First-principles data

Within r2SCAN (VASP), Cu on Ag's site at the intrinsic stacking fault on (111) in Ag (Fm-3m) (remark: not checked against measurements) is found to have an E_seg at the site nearest the fault plane, negative for binding of 0.007 eV and a segregation energy at the lowest-energy site near the fault (negative = bound) of 0.001 eV.

Within PBEsol on r2SCAN geometries, Fe on Ta's site at the top of the slip by 1/2[1-11] on (110) in Ta (Im-3m) (remark: not checked against measurements; this method finds another magnetic state) is found to have an E_seg at the site nearest the fault plane, negative for binding of 0.069 eV.

a single Ta_N substitution in the top atomic plane of the N-terminated (10-11) surface of ε-TaN (tantalum relaxes away from the ideal site) was studied in BEEF-vdW on rescaled rev-vdW-DF2 geometries (remark: the same calculation in rev-vdW-DF2 missed its lab check on pure metals; reference state: metastable, as a structure with a displaced host atom lies over 1 eV lower), where its impurity segregation energy, E(this site) − E(same site type 4.8 Å deep) equals -6.08 eV.

a single S-for-Al substitution in the terminating Al plane of NiAl(100) was studied in rev-vdW-DF2 (remark: this method missed its lab check on pure metals; metastable, as the impurity lies over 1 eV lower away from the site), where its impurity segregation energy, E(this site) − E(same site type 5.7 Å deep) equals -2.30 eV.

Interstitial fluorine atom at an I₂-type stacking fault on (0001) in hexagonal Hf (hafnium metal) (P63/mmc, #194) was studied in PBEsol on r2SCAN geometries (remark: not checked against measurements), where its segregation energy at the lowest-energy site in the fault (negative = bound) equals -0.205 eV.

Mn on Ga's site at the coherent twin boundary on (111) in GaP (F-43m) (a rotation twin, charge -1) was studied in r2SCAN (VASP) (remark: not checked against measurements; uncertain by about 0.005 eV from the potential step across the fault), where its dopant segregation energy at the site closest to the fault plane, taken from the side of the polar fault with the lower dopant energy, negative values meaning segregation is favored equals -0.019 eV.

Within PBEsol on r2SCAN geometries, Si_Zr at the (111) CTB with a cation twin plane in cubic ZrN (zirconium(III) nitride) (Fm-3m, #225) (remark: not checked against measurements; the reference site may not be converged; a lower structure may be missing) is found to have an E_seg at the site nearest the fault plane, negative for binding of 0.746 eV and a segregation energy at the lowest-energy site near the fault (negative = bound) of -0.152 eV.

P substituting for Pt at the unstable stacking fault for 1/6[11-2] slip on (111) in cubic Pt (platinum) (Fm-3m, #225) was studied in r2SCAN meta-GGA (remark: not checked against measurements; a lower structure may be missing), where its E_seg at the site nearest the fault plane, negative for binding equals -0.345 eV and its change in fault energy per 1% of sites, estimated for a dilute random solid solution equals -22.5 mJ/m².

Within HSE06 on r2SCAN geometries (VASP), Ti solute atom at an B lattice site, coherent TB on (111), in cubic BAs (boron monoarsenide) (F-43m, #216) (ortho-twin, in the +1 charge state) (remark: not checked against measurements; uncertain by about 0.005 eV from the potential step across the fault) is found to have a dopant segregation energy at the site closest to the fault plane, taken from the side of the polar fault with the lower dopant energy, negative values meaning segregation is favored of 0.146 eV and a dopant segregation energy at the most favorable site near the fault, taken from the side of the polar fault with the lower dopant energy, negative values meaning segregation is favored of -0.273 eV.

S in place of one Ti atom 1.0 Å below the Si-terminated C49-TiSi2(021) surface (axes a < c < b, S relaxes off the site) was studied in BEEF-vdW on rescaled rev-vdW-DF2 geometries (remark: the same calculation in rev-vdW-DF2 missed its lab check on pure metals; the real surface would probably be partly covered by its own adatoms; metastable, as the impurity lies lower away from the site; reference state: metastable, as a structure with a displaced host atom lies lower), where its impurity segregation energy, E(this site) − E(same site type 4.5 Å deep) equals -2.15 eV.

Within PBEsol on rescaled r2SCAN geometries (VASP), Li interstitial at the (111) CTB in cubic BP (boron monophosphide) (F-43m, #216) (ortho-twin, in the +1 charge state) (remark: not checked against measurements; uncertain by about 0.005 eV from the potential step across the fault) is found to have a minimum segregation energy over sites in the planar fault, for the side of the polar fault on which the defect has the lower energy, negative if bound to the fault of -0.002 eV.

Nitrogen replacing carbon at the intrinsic stacking fault on the (111) plane in cubic C (carbon) (Fd-3m, #227) (q = 0, including its carrier, as in heavily doped material) was studied in r2SCAN meta-GGA (remark: not checked against measurements), where its E_seg at the site nearest the fault plane, negative for binding equals -0.210 eV.

Sc_Co in CoSi(100) (Co/Si-terminated, site depth 3.0 Å) was studied in RPBE on rescaled rev-vdW-DF2 geometries (remark: the same calculation in rev-vdW-DF2 missed its lab check on pure metals), where its impurity segregation energy, E(this site) − E(same site type 4.3 Å deep) equals -0.79 eV.

substitutional Sb at the Si site 0.4 Å below the Sc-terminated ScSi(010) surface (c < a < b setting, Sb moves off the lattice site on relaxation) was studied in BEEF-vdW on rescaled rev-vdW-DF2 geometries (remark: the same calculation in rev-vdW-DF2 missed its lab check on pure metals; run without spin, though it may be magnetic; reference state: run without spin, though it may be magnetic), where its impurity segregation energy, E(this site) − E(same site type 5.4 Å deep) equals -0.92 eV.

Li interstitial at the (111) CTB in cubic Si (elemental silicon) (Fd-3m, #227) (charge state +1) was studied in r2SCAN (VASP) (remark: not checked against measurements), where its segregation energy at the lowest-energy site in the fault (negative = bound) equals -0.133 eV.

Within rev-vdW-DF2, a single Rh-for-Si substitution 3.1 Å beneath the terminating Ni layer of δ-Ni2Si(100) (lattice constants ordered b < a < c) (remark: this method missed its lab check on pure metals; a whole plane shifted sideways, so it may depend on the slab's size) is found to have an impurity segregation energy, E(this site) − E(same site type 3.5 Å deep) of -0.02 eV.

Within r2SCAN meta-GGA, Ti_Re at the (0001) I2 stacking fault in hexagonal Re (rhenium) (P63/mmc, #194) (remark: not checked against measurements) is found to have an E_seg at the site nearest the fault plane, negative for binding of -0.522 eV.

Within PBEsol on r2SCAN geometries, Pd_Ti at the (111) CTB with a cation twin plane in cubic TiN (titanium(III) nitride) (Fm-3m, #225) (remark: not checked against measurements; the reference site may not be converged; a lower structure may be missing) is found to have an E_seg at the site nearest the fault plane, negative for binding of -0.544 eV.

Co solute atom at an Rh lattice site, coherent TB on (111), in cubic Rh (elemental rhodium) (Fm-3m, #225) was studied in PBEsol on r2SCAN geometries (remark: not checked against measurements), where its ΔE_seg at the r2SCAN-preferred site near the fault (not the lowest-energy site in the present method), negative if bound equals -0.034 eV.

Within RPBE on rescaled r2SCAN geometries (VASP), Pt solute atom at an Au lattice site, coherent TB on (111), in cubic Au (gold) (Fm-3m, #225) (remark: not checked against measurements) is found to have an E_seg at the site nearest the fault plane, negative for binding of 0.032 eV and a segregation energy at the lowest-energy site near the fault (negative = bound) of 0.020 eV.